Simulation summary

CoCdCl$_4$ (C2/m, no. 12); rev-vdW-DF2; highest spin moment of any atom 2.495 Bohr magnetons
GeSi3O8 (Immm), Bi substituting for Ge, 1 in 4; DFT-PBEsol; highest spin moment of any atom 0.134 Bohr magnetons
GaIn$_2$ScO$_6$ (R3, no. 146), tungsten incorporated on the indium sublattice (WIn) (site 2 of 2), 1 in 8; DFT-PBE (remark: doubtful); highest spin moment of any atom 1.872 Bohr magnetons
ordered AgIn$_{0.5}$Ga$_{0.5}$Te$_2$ (I$\bar{4}$, no. 82), germanium incorporated on the gallium sublattice (GeGa), 1 in 4; HSEsol; highest spin moment of any atom 0.103 Bohr magnetons
Cd2Mn3Te5 (Cm); DFT-PBE (remark: not the ground state); highest spin moment of any atom 4.290 Bohr magnetons
H$_2$CuSO$_5$ (P$\bar{1}$, no. 2), sheet, 1 layer; LDA+U; highest spin moment of any atom 0.674 Bohr magnetons
sidorenkite (MnNa$_3$CPO$_7$); DFT-HSE06; highest spin moment of any atom 4.600 Bohr magnetons
VOBr (Pmmn, no. 59), sheet, 1 layer; r2SCAN+rVV10; highest spin moment of any atom 1.517 Bohr magnetons
Ta$_2$FeMnO$_8$ (Cm, no. 8); DFT-PBEsol; highest spin moment of any atom 3.855 Bohr magnetons; mixing enthalpy with respect to C2/m FeTaO$_4$ and C2/m MnTaO$_4$ -8.855 meV per atom
PdRbCsCl$_6$ (F$\bar{4}$3m, no. 216), neutral vacancy on the rubidium sublattice (VRb), 36-atom cell; DFT-PBEsol; highest spin moment of any atom 0.022 Bohr magnetons
ordered W$_{0.5}$Mo$_{0.5}$Se$_2$ (P$\bar{6}$m2, no. 187), neutral vacancy on the tungsten sublattice (VW), 24-atom cell; DFT (LDA); highest spin moment of any atom 0.002 Bohr magnetons
SnVS$_3$Se (P2$_1$/m, no. 11); DFT-HSE06; highest spin moment of any atom 1.413 Bohr magnetons